| Crystal | Space group | Functional | Nearest neighbours (Sr–F) [Å] | Nearest neighbours (Cd–As) [Å] |
|---|---|---|---|---|
| SrCdAsF | #129 | r²SCAN | 2.51 | 2.77 |